Relaxed structures from a DFT study of these cases:
- a 2-atom Mn cluster on TiN(111), with a full layer of F in the places of the next N
- a single Mn adatom on TiN(111), with a full layer of F in the places of the next N
- a 3-atom Mn cluster on TiN(111), with a full layer of F in the places of the next N
- a 4-atom Mn cluster on TiN(111), with a full layer of F in the places of the next N
- a 5-atom Mn cluster on TiN(111), with a full layer of F in the places of the next N
- a 6-atom Mn cluster on TiN(111), with a full layer of F in the places of the next N

They can include metastable forms and reference structures, such as a clean host or a free molecule. Learned potentials proposed many of the starting structures, and made any amorphous part.

A slab (F12Mn5N36O12Ti48, net moment 3.9 μB), relaxed in RPBE with the first 48 atoms held:
113
Lattice="10.3475 0 0 -5.1737 8.9612 0 0 0 27.9" pbc="T T F"
O 1.725 0 2
O 6.898 0 2
O -0.862 1.494 2
O 4.311 1.494 2
O 1.725 2.987 2
O 6.898 2.987 2
O -0.862 4.481 2
O 4.311 4.481 2
O -3.449 5.974 2
O 1.725 5.974 2
O -0.862 7.468 2
O 4.311 7.468 2
Ti 3.449 0 2.95
Ti 8.623 0 2.95
Ti 0.862 1.494 2.95
Ti 6.036 1.494 2.95
Ti -1.725 2.987 2.95
Ti 3.449 2.987 2.95
Ti 0.862 4.481 2.95
Ti 6.036 4.481 2.95
Ti -1.725 5.974 2.95
Ti 3.449 5.974 2.95
Ti -4.312 7.468 2.95
Ti 0.862 7.468 2.95
N 0 0 4.17
N 5.174 0 4.17
N 2.587 1.494 4.17
N 7.761 1.494 4.17
N 0 2.987 4.17
N 5.174 2.987 4.17
N -2.587 4.481 4.17
N 2.587 4.481 4.17
N 0 5.974 4.17
N 5.174 5.974 4.17
N -2.587 7.468 4.17
N 2.587 7.468 4.17
Ti 1.725 0 5.389
Ti 6.898 0 5.389
Ti -0.862 1.494 5.389
Ti 4.311 1.494 5.389
Ti 1.725 2.987 5.389
Ti 6.898 2.987 5.389
Ti -0.862 4.481 5.389
Ti 4.311 4.481 5.389
Ti -3.449 5.974 5.389
Ti 1.725 5.974 5.389
Ti -0.862 7.468 5.389
Ti 4.311 7.468 5.389
N 3.447 0.003 6.659
N 0.866 1.493 6.659
N 6.036 1.494 6.67
N -1.726 2.991 6.659
N 3.447 2.984 6.659
N 0.863 4.481 6.67
N 6.039 4.481 6.659
N -1.726 5.971 6.659
N 3.447 5.977 6.659
N -4.311 7.468 6.67
N 0.866 7.468 6.658
N 3.447 8.958 6.658
Ti 10.34 0.01 7.919
Ti 2.587 1.495 7.926
Ti 7.773 1.495 7.918
Ti -0.005 2.976 7.919
Ti 5.168 2.997 7.92
Ti -2.588 4.481 7.926
Ti 2.599 4.48 7.919
Ti -0.005 5.986 7.919
Ti 5.168 5.964 7.918
Ti -2.574 7.466 7.919
Ti 2.588 7.467 7.926
Ti -0.008 8.951 7.918
N -0.862 1.494 9.088
N 4.311 4.481 9.085
N -0.862 7.468 9.088
N 1.73 0.01 9.184
N 4.295 1.503 9.193
N 1.738 2.977 9.191
N 6.899 3.006 9.194
N -0.873 4.481 9.184
N 1.74 5.984 9.194
N 6.901 5.957 9.191
N 4.295 7.459 9.193
N 1.731 8.95 9.181
Ti 8.66 0.064 10.277
Ti 0.788 1.495 10.277
Ti 6.043 1.481 10.264
Ti -1.688 2.923 10.277
Ti 3.481 3.05 10.285
Ti 0.852 4.479 10.269
Ti 5.966 4.486 10.285
Ti 3.485 5.914 10.287
Ti -1.689 6.039 10.277
Ti -4.306 7.475 10.269
Ti 0.788 7.468 10.277
Ti -1.686 8.898 10.277
F 2.591 1.502 11.523
F 7.752 4.482 11.523
F 2.592 7.46 11.522
F 5.187 0.02 11.63
F 7.737 1.492 11.629
F 0.009 3.007 11.63
F 0.008 5.954 11.626
F -2.608 7.47 11.629
F -5.16 8.944 11.625
F 5.21 2.925 11.763
F 2.506 4.473 11.797
F 5.221 6.04 11.798
Mn 5.057 3.189 13.992
Mn 2.711 4.518 14.009
Mn 5.079 5.885 14.01
Mn 3.041 6.678 15.374
Mn 4.298 4.502 16.033

A slab (F12Mn5N36O12Ti48, net moment 3.8 μB), relaxed in PBEsol with the first 48 atoms held:
113
Lattice="10.3475 0 0 -5.1737 8.9612 0 0 0 27.9" pbc="T T F"
O 1.725 0 2
O 6.898 0 2
O -0.862 1.494 2
O 4.311 1.494 2
O 1.725 2.987 2
O 6.898 2.987 2
O -0.862 4.481 2
O 4.311 4.481 2
O -3.449 5.974 2
O 1.725 5.974 2
O -0.862 7.468 2
O 4.311 7.468 2
Ti 3.449 0 2.95
Ti 8.623 0 2.95
Ti 0.862 1.494 2.95
Ti 6.036 1.494 2.95
Ti -1.725 2.987 2.95
Ti 3.449 2.987 2.95
Ti 0.862 4.481 2.95
Ti 6.036 4.481 2.95
Ti -1.725 5.974 2.95
Ti 3.449 5.974 2.95
Ti -4.312 7.468 2.95
Ti 0.862 7.468 2.95
N 0 0 4.17
N 5.174 0 4.17
N 2.587 1.494 4.17
N 7.761 1.494 4.17
N 0 2.987 4.17
N 5.174 2.987 4.17
N -2.587 4.481 4.17
N 2.587 4.481 4.17
N 0 5.974 4.17
N 5.174 5.974 4.17
N -2.587 7.468 4.17
N 2.587 7.468 4.17
Ti 1.725 0 5.389
Ti 6.898 0 5.389
Ti -0.862 1.494 5.389
Ti 4.311 1.494 5.389
Ti 1.725 2.987 5.389
Ti 6.898 2.987 5.389
Ti -0.862 4.481 5.389
Ti 4.311 4.481 5.389
Ti -3.449 5.974 5.389
Ti 1.725 5.974 5.389
Ti -0.862 7.468 5.389
Ti 4.311 7.468 5.389
N 3.448 0 6.611
N 8.621 -0.001 6.612
N 0.863 1.492 6.612
N 6.034 1.497 6.614
N -1.724 2.988 6.611
N 3.449 2.988 6.614
N 0.866 4.481 6.614
N 6.036 4.481 6.614
N -1.724 5.973 6.612
N 3.449 5.974 6.615
N 0.864 7.469 6.612
N 6.034 7.465 6.614
Ti 5.17 0.001 7.845
Ti 2.586 1.493 7.846
Ti 7.762 1.498 7.845
Ti 0.002 2.984 7.846
Ti -2.586 4.481 7.846
Ti 0.004 5.978 7.845
Ti -2.585 7.464 7.846
Ti 2.587 7.468 7.849
Ti 5.169 8.96 7.846
Ti 5.169 2.997 7.856
Ti 2.596 4.481 7.854
Ti 5.169 5.966 7.853
N 1.73 0.008 9.044
N -0.862 1.494 9.037
N -0.872 4.48 9.045
N -0.863 7.468 9.037
N 1.73 8.952 9.044
N 4.311 1.498 9.059
N 1.726 2.989 9.057
N 6.895 2.989 9.059
N 4.311 4.481 9.078
N 1.729 5.972 9.062
N 6.896 5.974 9.058
N 4.311 7.463 9.063
Ti 8.631 0.015 10.124
Ti 0.849 1.494 10.123
Ti 6.053 1.464 10.111
Ti 3.437 2.971 10.119
Ti 8.628 2.973 10.123
Ti 0.829 4.48 10.113
Ti 6.057 4.483 10.119
Ti -1.717 5.987 10.123
Ti 3.44 5.99 10.121
Ti -4.293 7.497 10.113
Ti 0.845 7.468 10.124
Ti -1.716 8.949 10.123
F 0.005 0 11.397
F 5.177 0.003 11.4
F 2.585 1.492 11.39
F 7.756 1.492 11.401
F -0.002 2.99 11.398
F -2.584 4.481 11.39
F -0.003 5.97 11.397
F -2.588 7.471 11.399
F 2.584 7.473 11.387
F 5.213 2.919 11.499
F 2.484 4.454 11.529
F 5.248 6.05 11.528
Mn 4.998 3.293 13.583
Mn 2.758 4.55 13.586
Mn 5.029 5.861 13.585
Mn 3.083 6.609 14.719
Mn 4.272 4.552 15.493

A slab (F12Mn6N36O12Ti48, net moment 26.8 μB), relaxed in r2SCAN+rVV10 with the first 48 atoms held:
114
Lattice="10.3475 0 0 -5.1737 8.9612 0 0 0 27.9" pbc="T T F"
O 1.725 0 2
O 6.898 0 2
O -0.862 1.494 2
O 4.311 1.494 2
O 1.725 2.987 2
O 6.898 2.987 2
O -0.862 4.481 2
O 4.311 4.481 2
O -3.449 5.974 2
O 1.725 5.974 2
O -0.862 7.468 2
O 4.311 7.468 2
Ti 3.449 0 2.95
Ti 8.623 0 2.95
Ti 0.862 1.494 2.95
Ti 6.036 1.494 2.95
Ti -1.725 2.987 2.95
Ti 3.449 2.987 2.95
Ti 0.862 4.481 2.95
Ti 6.036 4.481 2.95
Ti -1.725 5.974 2.95
Ti 3.449 5.974 2.95
Ti -4.312 7.468 2.95
Ti 0.862 7.468 2.95
N 0 0 4.17
N 5.174 0 4.17
N 2.587 1.494 4.17
N 7.761 1.494 4.17
N 0 2.987 4.17
N 5.174 2.987 4.17
N -2.587 4.481 4.17
N 2.587 4.481 4.17
N 0 5.974 4.17
N 5.174 5.974 4.17
N -2.587 7.468 4.17
N 2.587 7.468 4.17
Ti 1.725 0 5.389
Ti 6.898 0 5.389
Ti -0.862 1.494 5.389
Ti 4.311 1.494 5.389
Ti 1.725 2.987 5.389
Ti 6.898 2.987 5.389
Ti -0.862 4.481 5.389
Ti 4.311 4.481 5.389
Ti -3.449 5.974 5.389
Ti 1.725 5.974 5.389
Ti -0.862 7.468 5.389
Ti 4.311 7.468 5.389
N 3.448 0.005 6.623
N 0.867 1.496 6.623
N 6.038 1.497 6.634
N -1.726 2.993 6.623
N 3.449 2.987 6.621
N 0.865 4.484 6.634
N 6.041 4.482 6.624
N -1.726 5.974 6.62
N 3.448 5.979 6.624
N -4.31 7.471 6.634
N 0.868 7.469 6.623
N 3.449 8.96 6.62
Ti 10.338 0.012 7.869
Ti 2.59 1.5 7.868
Ti 7.775 1.493 7.868
Ti -0.004 2.977 7.868
Ti 5.165 3 7.87
Ti -2.584 4.486 7.869
Ti 2.602 4.48 7.87
Ti -0.008 5.986 7.868
Ti 5.168 5.964 7.866
Ti -2.572 7.466 7.869
Ti 2.59 7.473 7.869
Ti -0.006 8.953 7.868
N 9.484 1.493 9.018
N 4.311 4.48 9.011
N -0.862 7.466 9.017
N 1.736 0.02 9.106
N 4.297 1.502 9.11
N 1.739 2.979 9.109
N 6.901 3.003 9.117
N -0.885 4.484 9.098
N -3.442 5.961 9.109
N 1.737 5.985 9.117
N 4.297 7.467 9.109
N 1.738 8.943 9.098
Ti 8.658 0.059 10.178
Ti 0.791 1.507 10.179
Ti 6.046 1.468 10.156
Ti -1.682 2.929 10.18
Ti 3.481 3.041 10.174
Ti 0.835 4.476 10.156
Ti 5.971 4.493 10.176
Ti 3.493 5.924 10.176
Ti -1.691 6.035 10.178
Ti -4.303 7.482 10.156
Ti 0.79 7.476 10.18
Ti -1.678 8.906 10.179
F 2.592 1.503 11.365
F 7.753 4.483 11.366
F 2.593 7.462 11.366
F 5.192 0.031 11.486
F 7.732 1.5 11.469
F 0.018 3.018 11.486
F 0.02 5.953 11.469
F -2.615 7.477 11.467
F -5.152 8.941 11.467
F 5.233 2.905 11.564
F 2.486 4.491 11.563
F 5.229 6.07 11.584
Mn 5.109 3.092 13.722
Mn 2.71 4.478 13.722
Mn 5.108 5.861 13.736
Mn 3.525 3.121 15.826
Mn 5.86 4.467 15.839
Mn 3.525 5.816 15.838

A slab (F12Mn6N36O12Ti48, net moment 26.9 μB), relaxed in r2SCAN+rVV10 with the first 48 atoms held:
114
Lattice="10.3475 0 0 -5.1737 8.9612 0 0 0 27.9" pbc="T T F"
O 1.725 0 2
O 6.898 0 2
O -0.862 1.494 2
O 4.311 1.494 2
O 1.725 2.987 2
O 6.898 2.987 2
O -0.862 4.481 2
O 4.311 4.481 2
O -3.449 5.974 2
O 1.725 5.974 2
O -0.862 7.468 2
O 4.311 7.468 2
Ti 3.449 0 2.95
Ti 8.623 0 2.95
Ti 0.862 1.494 2.95
Ti 6.036 1.494 2.95
Ti -1.725 2.987 2.95
Ti 3.449 2.987 2.95
Ti 0.862 4.481 2.95
Ti 6.036 4.481 2.95
Ti -1.725 5.974 2.95
Ti 3.449 5.974 2.95
Ti -4.312 7.468 2.95
Ti 0.862 7.468 2.95
N 0 0 4.17
N 5.174 0 4.17
N 2.587 1.494 4.17
N 7.761 1.494 4.17
N 0 2.987 4.17
N 5.174 2.987 4.17
N -2.587 4.481 4.17
N 2.587 4.481 4.17
N 0 5.974 4.17
N 5.174 5.974 4.17
N -2.587 7.468 4.17
N 2.587 7.468 4.17
Ti 1.725 0 5.389
Ti 6.898 0 5.389
Ti -0.862 1.494 5.389
Ti 4.311 1.494 5.389
Ti 1.725 2.987 5.389
Ti 6.898 2.987 5.389
Ti -0.862 4.481 5.389
Ti 4.311 4.481 5.389
Ti -3.449 5.974 5.389
Ti 1.725 5.974 5.389
Ti -0.862 7.468 5.389
Ti 4.311 7.468 5.389
N 3.448 0.005 6.623
N 0.867 1.494 6.624
N 6.038 1.497 6.635
N -1.726 2.992 6.623
N 3.448 2.987 6.621
N 0.865 4.484 6.635
N 6.041 4.482 6.625
N -1.724 5.974 6.62
N 3.447 5.98 6.627
N -4.31 7.47 6.635
N 0.869 7.47 6.625
N 3.447 8.959 6.621
Ti 10.335 0.008 7.871
Ti 2.589 1.5 7.868
Ti 7.773 1.491 7.87
Ti -0.004 2.978 7.864
Ti 5.165 2.998 7.868
Ti -2.581 4.489 7.867
Ti 2.602 4.48 7.872
Ti -0.003 5.985 7.872
Ti 5.168 5.966 7.869
Ti -2.574 7.464 7.867
Ti 2.592 7.472 7.873
Ti -0.005 8.953 7.867
N -0.858 1.501 9.006
N 4.313 4.476 9.015
N -0.873 7.466 9.007
N 1.736 0.015 9.111
N 4.296 1.497 9.1
N 1.735 2.977 9.105
N 6.906 3 9.113
N -0.881 4.483 9.099
N -3.438 5.963 9.104
N 1.739 5.988 9.133
N 4.293 7.468 9.122
N 1.737 8.948 9.111
Ti 8.667 0.085 10.167
Ti 0.79 1.507 10.18
Ti 6.028 1.485 10.172
Ti -1.675 2.929 10.184
Ti 3.49 3.031 10.17
Ti 0.837 4.465 10.159
Ti 5.975 4.483 10.173
Ti 3.504 5.911 10.177
Ti -1.691 6.033 10.178
Ti -4.301 7.471 10.159
Ti 0.765 7.488 10.169
Ti -1.67 8.905 10.184
F 2.59 1.501 11.367
F -2.59 4.485 11.368
F 5.201 0.016 11.499
F 7.741 1.489 11.471
F 0.023 3.018 11.495
F 5.192 2.972 11.468
F 0.024 5.958 11.464
F -2.615 7.475 11.469
F 2.561 7.52 11.454
F -5.158 8.94 11.465
F 2.531 4.435 11.56
F 5.258 6.002 11.586
Mn 2.587 7.45 13.643
Mn 2.581 4.693 13.732
Mn 4.978 6.075 13.747
Mn 1.76 6.138 15.785
Mn 4.118 7.499 15.799
Mn 4.112 4.784 15.881

A slab (F12Mn6N36O12Ti48, net moment 27.1 μB), relaxed in r2SCAN+rVV10 with the first 48 atoms held:
114
Lattice="10.3475 0 0 -5.1737 8.9612 0 0 0 27.9" pbc="T T F"
O 1.725 0 2
O 6.898 0 2
O -0.862 1.494 2
O 4.311 1.494 2
O 1.725 2.987 2
O 6.898 2.987 2
O -0.862 4.481 2
O 4.311 4.481 2
O -3.449 5.974 2
O 1.725 5.974 2
O -0.862 7.468 2
O 4.311 7.468 2
Ti 3.449 0 2.95
Ti 8.623 0 2.95
Ti 0.862 1.494 2.95
Ti 6.036 1.494 2.95
Ti -1.725 2.987 2.95
Ti 3.449 2.987 2.95
Ti 0.862 4.481 2.95
Ti 6.036 4.481 2.95
Ti -1.725 5.974 2.95
Ti 3.449 5.974 2.95
Ti -4.312 7.468 2.95
Ti 0.862 7.468 2.95
N 0 0 4.17
N 5.174 0 4.17
N 2.587 1.494 4.17
N 7.761 1.494 4.17
N 0 2.987 4.17
N 5.174 2.987 4.17
N -2.587 4.481 4.17
N 2.587 4.481 4.17
N 0 5.974 4.17
N 5.174 5.974 4.17
N -2.587 7.468 4.17
N 2.587 7.468 4.17
Ti 1.725 0 5.389
Ti 6.898 0 5.389
Ti -0.862 1.494 5.389
Ti 4.311 1.494 5.389
Ti 1.725 2.987 5.389
Ti 6.898 2.987 5.389
Ti -0.862 4.481 5.389
Ti 4.311 4.481 5.389
Ti -3.449 5.974 5.389
Ti 1.725 5.974 5.389
Ti -0.862 7.468 5.389
Ti 4.311 7.468 5.389
N 3.446 0.004 6.624
N 0.866 1.498 6.626
N 6.039 1.498 6.636
N -1.725 2.994 6.625
N 3.45 2.986 6.622
N 0.864 4.483 6.638
N 6.045 4.48 6.625
N -1.728 5.971 6.622
N 3.447 5.978 6.623
N -4.31 7.471 6.636
N 0.868 7.47 6.623
N 3.449 8.96 6.621
Ti -0.007 0.012 7.869
Ti 2.589 1.497 7.86
Ti 7.779 1.495 7.857
Ti -0.007 2.984 7.877
Ti 5.17 2.997 7.874
Ti -2.583 4.485 7.881
Ti 2.597 4.478 7.869
Ti -0.011 5.989 7.855
Ti 5.166 5.962 7.853
Ti -2.576 7.465 7.873
Ti 2.592 7.472 7.868
Ti -0.006 8.958 7.866
N -0.855 1.504 8.995
N 4.318 4.465 8.994
N -0.879 7.468 8.993
N 1.733 0.015 9.118
N 4.293 1.499 9.107
N 1.728 2.977 9.121
N 6.899 3.014 9.126
N -0.882 4.469 9.116
N -3.417 5.963 9.116
N 1.746 5.986 9.115
N 4.29 7.481 9.112
N 1.732 8.944 9.112
Ti 8.662 0.096 10.163
Ti 0.781 1.505 10.191
Ti 6.029 1.494 10.161
Ti 8.658 2.909 10.197
Ti 3.491 3.051 10.184
Ti 0.853 4.492 10.176
Ti 5.952 4.513 10.198
Ti 3.527 5.891 10.163
Ti -1.656 6.029 10.198
Ti 0.756 7.463 10.155
Ti 6.036 7.453 10.151
Ti -1.676 8.9 10.181
F 2.585 1.493 11.358
F -2.582 4.485 11.37
F 2.577 7.447 11.379
F 5.209 0.027 11.486
F 0.014 3.029 11.491
F 5.205 2.966 11.474
F 2.556 4.507 11.475
F -2.62 7.465 11.465
F 5.167 8.862 11.537
F 7.691 1.44 11.611
F 0.176 6.008 11.629
F 5.151 6.106 11.6
Mn 1.602 6.645 13.421
Mn 4.353 7.466 13.384
Mn 7.455 0.429 13.626
Mn 3.258 6.198 15.431
Mn 3.905 8.815 15.634
Mn 1.282 8.04 15.681

A slab (F12Mn6N36O12Ti48, net moment 0.6 μB), relaxed in r2SCAN+rVV10 with the first 48 atoms held:
114
Lattice="10.3475 0 0 -5.1737 8.9612 0 0 0 27.9" pbc="T T F"
O 1.725 0 2
O 6.898 0 2
O -0.862 1.494 2
O 4.311 1.494 2
O 1.725 2.987 2
O 6.898 2.987 2
O -0.862 4.481 2
O 4.311 4.481 2
O -3.449 5.974 2
O 1.725 5.974 2
O -0.862 7.468 2
O 4.311 7.468 2
Ti 3.449 0 2.95
Ti 8.623 0 2.95
Ti 0.862 1.494 2.95
Ti 6.036 1.494 2.95
Ti -1.725 2.987 2.95
Ti 3.449 2.987 2.95
Ti 0.862 4.481 2.95
Ti 6.036 4.481 2.95
Ti -1.725 5.974 2.95
Ti 3.449 5.974 2.95
Ti -4.312 7.468 2.95
Ti 0.862 7.468 2.95
N 0 0 4.17
N 5.174 0 4.17
N 2.587 1.494 4.17
N 7.761 1.494 4.17
N 0 2.987 4.17
N 5.174 2.987 4.17
N -2.587 4.481 4.17
N 2.587 4.481 4.17
N 0 5.974 4.17
N 5.174 5.974 4.17
N -2.587 7.468 4.17
N 2.587 7.468 4.17
Ti 1.725 0 5.389
Ti 6.898 0 5.389
Ti -0.862 1.494 5.389
Ti 4.311 1.494 5.389
Ti 1.725 2.987 5.389
Ti 6.898 2.987 5.389
Ti -0.862 4.481 5.389
Ti 4.311 4.481 5.389
Ti -3.449 5.974 5.389
Ti 1.725 5.974 5.389
Ti -0.862 7.468 5.389
Ti 4.311 7.468 5.389
N 8.624 0.001 6.626
N 0.861 1.493 6.626
N 6.036 1.494 6.624
N -1.724 2.987 6.626
N 3.449 2.987 6.626
N 0.862 4.481 6.624
N 6.035 4.481 6.626
N -1.724 5.975 6.626
N 3.45 5.973 6.627
N -4.312 7.468 6.625
N 0.862 7.468 6.625
N -1.724 8.96 6.626
Ti 5.177 0.002 7.873
Ti 2.584 1.491 7.87
Ti 7.757 1.495 7.872
Ti 0.001 2.991 7.873
Ti 5.174 2.984 7.873
Ti -2.589 4.484 7.871
Ti 2.583 4.479 7.873
Ti 0.003 5.973 7.872
Ti 5.177 5.978 7.874
Ti -2.592 7.467 7.875
Ti 2.59 7.469 7.871
Ti -5.171 8.958 7.876
N 1.725 0.002 9.091
N 6.892 0.001 9.075
N -0.859 1.49 9.095
N 4.316 1.5 9.08
N 1.727 2.993 9.075
N 6.9 2.982 9.078
N -0.858 4.476 9.08
N 4.314 4.483 9.094
N -3.449 5.973 9.086
N 1.718 5.974 9.078
N -0.865 7.468 9.094
N 4.311 7.468 9.092
Ti -4.309 7.465 10.147
Ti 3.461 0.02 10.157
Ti 8.596 0.001 10.158
Ti 0.876 1.517 10.158
Ti 6.04 1.491 10.172
Ti 3.445 2.988 10.167
Ti 8.622 2.986 10.166
Ti 0.865 4.479 10.172
Ti 6.049 4.463 10.157
Ti -1.716 5.955 10.157
Ti 3.426 5.973 10.157
Ti 0.864 7.47 10.167
F 5.173 2.993 11.446
F -0.004 5.978 11.447
F -0.005 0.008 11.481
F 7.766 1.493 11.453
F -0.002 2.984 11.45
F 2.592 4.483 11.453
F 5.169 5.967 11.486
F -2.576 7.469 11.487
F -0.004 8.959 11.451
F 2.597 1.508 11.57
F -2.578 4.466 11.565
F 2.571 7.466 11.567
Mn 2.434 1.214 13.78
Mn 7.605 4.732 13.79
Mn 5.245 6.09 13.795
Mn -2.704 7.462 13.798
Mn 2.895 7.451 13.786
Mn 5.223 8.871 13.798

A slab (F12Mn6N36O12Ti48, net moment 1 μB), relaxed in r2SCAN+rVV10 with the first 48 atoms held:
114
Lattice="10.3475 0 0 -5.1737 8.9612 0 0 0 27.9" pbc="T T F"
O 1.725 0 2
O 6.898 0 2
O -0.862 1.494 2
O 4.311 1.494 2
O 1.725 2.987 2
O 6.898 2.987 2
O -0.862 4.481 2
O 4.311 4.481 2
O -3.449 5.974 2
O 1.725 5.974 2
O -0.862 7.468 2
O 4.311 7.468 2
Ti 3.449 0 2.95
Ti 8.623 0 2.95
Ti 0.862 1.494 2.95
Ti 6.036 1.494 2.95
Ti -1.725 2.987 2.95
Ti 3.449 2.987 2.95
Ti 0.862 4.481 2.95
Ti 6.036 4.481 2.95
Ti -1.725 5.974 2.95
Ti 3.449 5.974 2.95
Ti -4.312 7.468 2.95
Ti 0.862 7.468 2.95
N 0 0 4.17
N 5.174 0 4.17
N 2.587 1.494 4.17
N 7.761 1.494 4.17
N 0 2.987 4.17
N 5.174 2.987 4.17
N -2.587 4.481 4.17
N 2.587 4.481 4.17
N 0 5.974 4.17
N 5.174 5.974 4.17
N -2.587 7.468 4.17
N 2.587 7.468 4.17
Ti 1.725 0 5.389
Ti 6.898 0 5.389
Ti -0.862 1.494 5.389
Ti 4.311 1.494 5.389
Ti 1.725 2.987 5.389
Ti 6.898 2.987 5.389
Ti -0.862 4.481 5.389
Ti 4.311 4.481 5.389
Ti -3.449 5.974 5.389
Ti 1.725 5.974 5.389
Ti -0.862 7.468 5.389
Ti 4.311 7.468 5.389
N 3.448 0.004 6.624
N 0.866 1.495 6.624
N 6.036 1.494 6.636
N 3.447 2.984 6.624
N 8.62 2.99 6.624
N 0.862 4.481 6.636
N 6.04 4.481 6.624
N -1.728 5.971 6.624
N 3.447 5.977 6.624
N -4.311 7.468 6.636
N 0.867 7.467 6.624
N 3.448 8.957 6.624
Ti -0.007 0.012 7.87
Ti 2.588 1.496 7.869
Ti 7.775 1.493 7.869
Ti -0.007 2.975 7.87
Ti 5.168 2.996 7.869
Ti 2.597 4.48 7.869
Ti 7.758 4.481 7.87
Ti -0.008 5.986 7.869
Ti 5.168 5.965 7.868
Ti -2.573 7.468 7.87
Ti 2.588 7.466 7.87
Ti -0.007 8.95 7.87
N -0.862 1.494 9.016
N 4.311 4.481 8.992
N -0.862 7.468 9.016
N 1.737 0.022 9.101
N 4.296 1.504 9.116
N 1.742 2.979 9.116
N 6.896 3.006 9.117
N -0.888 4.481 9.099
N 1.742 5.982 9.117
N 6.897 5.956 9.116
N 4.296 7.458 9.116
N 1.738 8.939 9.099
Ti 8.663 0.06 10.181
Ti 0.79 1.5 10.18
Ti 6.051 1.466 10.155
Ti 8.654 2.922 10.181
Ti 3.49 3.057 10.188
Ti 0.831 4.48 10.155
Ti 5.954 4.483 10.188
Ti 3.492 5.905 10.188
Ti -1.693 6.039 10.181
Ti -4.297 7.492 10.156
Ti 0.79 7.463 10.181
Ti -1.683 8.902 10.18
F 2.598 1.512 11.371
F 7.739 4.481 11.371
F 2.598 7.45 11.371
F 5.193 0.021 11.473
F 7.733 1.488 11.472
F 0.008 3.014 11.473
F 0.008 5.948 11.472
F -2.614 7.474 11.472
F -5.155 8.941 11.471
F 5.252 2.852 11.598
F 2.43 4.481 11.598
F 5.253 6.111 11.603
Mn 5.078 3.149 13.651
Mn 2.774 4.478 13.651
Mn 5.078 5.808 13.655
Mn 3.546 3.155 15.737
Mn 5.832 4.475 15.741
Mn 3.546 5.795 15.741

A slab (F12Mn6N36O12Ti48, net moment 1 μB), relaxed in r2SCAN+rVV10 with the first 48 atoms held:
114
Lattice="10.3475 0 0 -5.1737 8.9612 0 0 0 27.9" pbc="T T F"
O 1.725 0 2
O 6.898 0 2
O -0.862 1.494 2
O 4.311 1.494 2
O 1.725 2.987 2
O 6.898 2.987 2
O -0.862 4.481 2
O 4.311 4.481 2
O -3.449 5.974 2
O 1.725 5.974 2
O -0.862 7.468 2
O 4.311 7.468 2
Ti 3.449 0 2.95
Ti 8.623 0 2.95
Ti 0.862 1.494 2.95
Ti 6.036 1.494 2.95
Ti -1.725 2.987 2.95
Ti 3.449 2.987 2.95
Ti 0.862 4.481 2.95
Ti 6.036 4.481 2.95
Ti -1.725 5.974 2.95
Ti 3.449 5.974 2.95
Ti -4.312 7.468 2.95
Ti 0.862 7.468 2.95
N 0 0 4.17
N 5.174 0 4.17
N 2.587 1.494 4.17
N 7.761 1.494 4.17
N 0 2.987 4.17
N 5.174 2.987 4.17
N -2.587 4.481 4.17
N 2.587 4.481 4.17
N 0 5.974 4.17
N 5.174 5.974 4.17
N -2.587 7.468 4.17
N 2.587 7.468 4.17
Ti 1.725 0 5.389
Ti 6.898 0 5.389
Ti -0.862 1.494 5.389
Ti 4.311 1.494 5.389
Ti 1.725 2.987 5.389
Ti 6.898 2.987 5.389
Ti -0.862 4.481 5.389
Ti 4.311 4.481 5.389
Ti -3.449 5.974 5.389
Ti 1.725 5.974 5.389
Ti -0.862 7.468 5.389
Ti 4.311 7.468 5.389
N 3.447 0.003 6.621
N 0.865 1.492 6.624
N 6.036 1.495 6.635
N -1.726 2.991 6.621
N 3.446 2.986 6.624
N 0.865 4.481 6.636
N 6.039 4.482 6.625
N -1.724 5.972 6.623
N 3.447 5.978 6.628
N 0.87 7.468 6.626
N 6.035 7.466 6.636
N 3.445 8.955 6.626
Ti 10.337 0.004 7.873
Ti 2.585 1.494 7.865
Ti 7.771 1.494 7.868
Ti -0.004 2.977 7.867
Ti 5.168 2.997 7.869
Ti -2.585 4.484 7.866
Ti 2.599 4.483 7.875
Ti 0 5.984 7.873
Ti 5.165 5.965 7.874
Ti -2.576 7.465 7.867
Ti 2.591 7.462 7.878
Ti -0.006 8.953 7.868
N -0.856 1.504 9.001
N 4.313 4.478 9.015
N -0.875 7.467 9.001
N 1.737 0.016 9.102
N 4.295 1.495 9.1
N 1.732 2.972 9.11
N 6.905 3.002 9.103
N -0.883 4.479 9.099
N -3.439 5.96 9.109
N 1.744 5.988 9.14
N 4.29 7.459 9.136
N 1.734 8.946 9.114
Ti 8.67 0.095 10.166
Ti 0.789 1.492 10.181
Ti 6.033 1.495 10.17
Ti 8.658 2.922 10.181
Ti 3.493 3.028 10.171
Ti 0.835 4.47 10.156
Ti 5.977 4.467 10.173
Ti 3.499 5.897 10.199
Ti -1.685 6.034 10.18
Ti -4.293 7.483 10.157
Ti 0.756 7.476 10.166
Ti -1.681 8.901 10.181
F 2.589 1.494 11.366
F 7.76 4.48 11.366
F 5.195 0.016 11.479
F 7.738 1.485 11.475
F 0.013 3.011 11.475
F 5.186 2.967 11.482
F 0.03 5.953 11.479
F -2.613 7.47 11.471
F 2.537 7.555 11.469
F 5.178 8.926 11.479
F 2.492 4.369 11.587
F 5.321 6.001 11.595
Mn 2.64 7.37 13.546
Mn 2.637 4.717 13.64
Mn 4.937 6.044 13.646
Mn 1.828 6.12 15.667
Mn 4.118 7.442 15.674
Mn 4.115 4.802 15.766
